First-principles data

Q: What does transition-state theory on optB88-vdW//r2SCAN+rVV10 give for the reaction [C2H5O]* + Ru(tmm)(CO)3 → [C2H5O]Ru(tmm)(CO)2* + CO (Ru(tmm)(CO)3 = tricarbonyl(trimethylenemethane)ruthenium) at a full inhibitor layer of ethanol (bound by EtOH → C2H5O* + ½ H2; 6.7 per nm²) on clean W(110) (1.48 nm² periodic slab, gas held at 10 Pa) (remark: not checked against measurements; from a constrained structure, not a true saddle; with estimated vibrations)?
A: The log k (base 10, k in s⁻¹) for the surface reaction from the adsorbed state at 250 °C is -40.3.

Task: estimate the r2SCAN result for B on Si's site in Si2N2O (Cmc21) (charge -1, C1 symmetry, local vibrational mode: the 2nd highest of 3, mostly of atoms other than the defect's B, in a phonon gap) (remark: its lab check passed, but had no case like this).
Answer: vibrational frequency in the harmonic approximation 829 cm⁻¹ and harmonic wavenumber ν̃ after ¹¹B → ¹⁰B isotope substitution of the defect boron atom 835 cm⁻¹

Q: What does a mean-field microkinetic model on RPBE//rev-vdW-DF2 (worse than guessing on published processes) give for thermal ALD of Ru on Ru(0001) from RuF5, then H2O (doses: 10 Pa for 2 s then 100 Pa for 10 s, with 5 s purges) (remark: this model missed its lab check; no growth of Ru, with solid RuO2 favoured; that may be false, as this functional puts deposition too far uphill)?
A: The net growth per cycle (GPC) of Ru at 200 °C is 0.00 atoms/nm² and the net growth per cycle (GPC) of Ru at 300 °C is 0.00 atoms/nm².

Q: What does r2SCAN+rVV10//rev-vdW-DF2 give for the decomposition of chemisorbed or physisorbed Al(C2H5)Cl to surface-bound Al(C2H5) and Cl on Al/Ni-terminated NiAl(110) (remark: the same calculation in rev-vdW-DF2 missed its lab check; no saddle was found on the path)?
A: The energy of the highest point on the proposed path relative to the adsorbed reactant is 0.39 eV.

Q: What does r2SCAN+rVV10//rev-vdW-DF2 give for the loss of one H atom from adsorbed CH3CH2OH to the Cu(111) surface, leaving CH3CH2O* and H* (remark: not checked against measurements)?
A: The ΔE of reaction with adsorbates at infinite separation is -0.35 eV.

Task: estimate the ωB97X-D3(BJ) result for the exchange reaction WOF4(g) + Al(CH3)3(g) → WO(CH3)F3(g) + Al(CH3)2F(g).
Answer: length of the new tungsten–carbon bond in the first reaction product 2.11 angstrom, W–C Mayer bond order in the first product (new bond) 1.05, net atomic charge of W in the first product by Hirshfeld partitioning 0.92 e, r_Al–F (new bond in product 2) 1.67 angstrom, MBO(Al–F) for the new bond in the second product 1.06 and Hirshfeld charge on Al in the second product 0.65 e

Q: What does r2SCAN ΔSCF on r2SCAN+rVV10 geometries give for an N atom (in C8H24N4Ta; bonded to 2 C and Ta, and to Mo of the surface) of reacted Ta(NMe2)5 (split into C8H24N4Ta (on Mo and O) and C2H6N (on Mo)) on Mo(110) surface with a 1/2 ML (2×1) oxygen overlayer in threefold sites (0.89 nm⁻² coverage) (remark: not checked against measurements; other products may be lower)?
A: The N 1s core-electron binding energy shift ΔCEBE relative to the mean over non-equivalent N atoms with 2 C and Ta as bonded neighbours in Ta(NMe2)5 vapour, after adding the work function of the surface without the adsorbate is 0.90 eV, the initial-state part of the N 1s shift (relative to N bonded to 2 C and Ta in gaseous Ta(NMe2)5, the mean over its unlike such atoms, after adding the adsorbate-free surface's work function) is 3.04 eV and the final-state (screening) part of the N 1s shift (relative to N bonded to 2 C and Ta in gaseous Ta(NMe2)5, the mean over its unlike such atoms, after adding the adsorbate-free surface's work function) is -2.14 eV.

Q: What does r2SCAN+rVV10 give for atomic O adsorbed on fluorinated hexagonal La2O3(0001), with 15.0 F per nm² (coverage 0.83 per nm²) (remark: the clean slab may have lower forms; one of several forms of this termination; the surface is metastable, as it has a lower form; a bond of the surface opens)?
A: The shortest interfacial O-La bond, adsorbate O to substrate La is 2.49 angstrom and the shortest bond from adsorbed O to substrate O is 1.48 angstrom.

Task: estimate the LDA result for oxygen-deficient ZrO2 in the antipolar Pbca phase, with 1.56% of oxygen sites empty and no charge compensation (Zr32O63 periodic cell, no epitaxial constraint, relaxed lattice) (remark: not checked against measurements).
Answer: E − E_Pca2_1 -14.7 meV per formula unit

Q: What does ωB97M-V//ωB97X-D3(BJ) give for the gas-phase unimolecular decomposition of the GeCl3(NSi2H6) cation to GeCl2(NSi2H6) + Cl⁺ (remark: not checked against measurements)?
A: The reaction energy for dissociation at 0 K is 7.42 eV.

Q: What does r2SCAN+rVV10//rev-vdW-DF2 give for CHCC adsorbed on the Ni(111) surface (remark: the same calculation in rev-vdW-DF2 missed its lab check)?
A: The formation energy relative to CH4(g) and H2(g) is 4.86 eV.

Q: What does HSE06-D3(BJ)//r2SCAN+rVV10 give for the reaction Li* + F* + Si(CH3)3(OCH3)(g) → Li vacancy + Li(OCH3)(g) + SiF(CH3)3(g) at a top Li atom (originally bonded to 5 F) on (100)-oriented LiF surface (1.18 nm² supercell) (remark: r2SCAN+rVV10 missed its lab check on which materials etch)?
A: The net reaction energy per atom removed is 4.42 eV.

Task: estimate the r2SCAN+rVV10 result for the band of the symmetric C-H stretch of CH3 bonded to Si (3 modes per cell) at the reacting site after the step C-H* + SiMe3(NMe2) → C-SiMe3* + HNMe2 on diamond(111) with one C–H bond at each surface C atom (0.9 nm² surface cell) (remark: the product may have lower forms).
Answer: bond length averaged over the stretching bonds 1.095 angstrom and longitudinal Cartesian force constant between the bonded atoms 29.7 eV/Å²

Task: estimate the PBEsol result for the band of the Si-H stretch of SiH bonded to three C (the higher in wavenumber of 2 such; 2 modes per cell) at the reacting site after the step SiH4(g) → SiH3* + H* (at two bonded surface atoms (bare Si and bare C)) on 4H-SiC(11-20) surface with all other sites capped by H (1.1 nm² surface cell) (remark: the product may have lower forms).
Answer: bond length averaged over the stretching bonds 1.500 angstrom

Task: estimate the r2SCAN result for amorphous indium gallium oxide (In:Ga = 1:1 in atomic ratio) with interstitial hydrogen (simulation cell of 180 atoms, sample ID 7, Fermi level at the conduction band bottom, energies vs. ½H2) (remark: a learned potential made the glass; the activation energy is too high, to judge by measurements).
Answer: sum of the lowest formation energy and the long-range migration barrier, charge +1 0.15 eV

Q: What does rev-vdW-DF2 on r2SCAN+rVV10 geometries give for the reaction Si-N + H2 → Si-H + H-N of one molecule with one Si-N bond in hydrogenated amorphous silicon carbonitride (SiCN:H) with 39% H (modelled as Si36N22C28H54) (at one 1.79 Å bond picked for a low transition state, with the attacked Si bonded to 1 N and 3 C, and the leaving N to 3 Si at angles of 106° and 115° to the bond) (remark: the same calculation in r2SCAN+rVV10 missed its lab check on reaction energies; the glass is a bond-switching model)?
A: The ΔrE relative to the infinitely separated molecule and glass, negative if exoergic is 0.30 eV.

Q: What does HSE06 give for tungsten replacing zirconium in monoclinic ZrO2 (P2_1/c, No. 14) (total spin moment of 1 μB in the +1 charge state and 2 μB in the 0 charge state)?
A: The total mass-weighted distortion ΔQ (+1/0) is 1.63 amu^½ Å and the maximum ionic displacement between the +1 and 0 charge states is 0.11 angstrom.

Task: estimate the ωB97M-V//ωB97X-D3(BJ) result for gaseous GaMe3(NH3) (name: amminetrimethylgallium) (remark: not checked against measurements).
Answer: ionization energy without geometry relaxation 8.84 eV and IE_ad 7.81 eV

Task: estimate the r2SCAN+rVV10 result for the reaction [C2H4S2]H* + HfCl4 → [C2H4S2]HfCl3* + HCl at a full inhibitor layer of 1,2-ethanedithiol (bound by ethanedithiol + NH2* → C2H5S2* + NH3; 3.4 per nm²) on amorphous Si3N4 with 4.3 NH2 and 4.3 NH per 100 Å² of surface (surface cell area 1.16 nm²) (remark: one patch of a glass that a learned potential made; the reference layer relaxed to a lower form; the slab has a lower form).
Answer: transition-state H–Cl distance (reacting atoms) 1.34 angstrom, transition-state Hf–S distance (reacting atoms) 2.50 angstrom, transition-state S–H distance (reacting atoms) 2.10 angstrom and transition-state Hf–Cl distance (reacting atoms) 3.70 angstrom

Task: estimate the r2SCAN ΔSCF on r2SCAN+rVV10 geometries result for a Cl atom (in Cl2HSi; bonded to Si, and to Ti of the surface; one of 2 alike) of reacted SiHCl3 (split into Cl2HSi (on Si and Ti) and Cl (on Ti)) on bare C54-TiSi2(001) (coverage 0.64 per nm²) (remark: not checked against measurements; the thin slab distorts; the surface is metastable, as it has a lower form; other products may be lower).
Answer: ΔEB(Cl 2p3/2) relative to Si-bonded Cl in SiHCl3 gas with the surface's pre-adsorption work function added -2.60 eV, Cl 2p3/2 XPS shift due to initial-state effects, relative to Si-bound Cl in SiHCl3 vapor, after adding the work function of the surface without adsorbate 0.09 eV and final-state term of ΔBE(Cl 2p3/2) vs. Cl bonded to Si in gas-phase SiHCl3, after adding the work function Φ of the adsorbate-free surface -2.69 eV

Task: estimate the ωB97M-V without VV10//ωB97X-D3(BJ) result for gaseous COF2 (name: carbonyl fluoride).
Answer: permanent dipole moment (PDM) 1.08 D

Q: What does rev-vdW-DF2 give for the loss of one H atom from adsorbed CH4 to the Rh(111) surface, leaving CH3* and H* (remark: this method missed its lab check)?
A: The activation energy (Ea) relative to the adsorbed reactant state is 0.62 eV and the saddle-point energy with respect to the gaseous reactant is 0.47 eV.

Q: What does transition-state theory on rev-vdW-DF2//r2SCAN+rVV10 give for the reaction Si2H6 → SiH2(SiH3)* + H* on bare (100)-oriented Si surface reconstructed into a p(2×2) pattern of tilted dimers (1.18 nm² periodic slab, gas held at 10 Pa) (remark: this method missed its lab check on sticking probabilities; a lower path may exist; the product can fall back, so it assumes a further step that takes 1 s)?
A: The log10 of net reaction events per site per second at 150 °C, disregarding competing reactions is 4.3, the log10 of net reaction events per site per second at 250 °C, disregarding competing reactions is 3.7, the log10 of net reaction events per site per second at 350 °C, disregarding competing reactions is 2.9 and the log10 of net reaction events per site per second at 450 °C, disregarding competing reactions is 1.2.

Q: What does optB88-vdW//rev-vdW-DF2 give for CH4 on the Hf/N-terminated (100) surface of HfN (remark: the same calculation in rev-vdW-DF2 missed its lab check; the program warned about an electronic state)?
A: The E_ads (negative if bound) is -0.25 eV.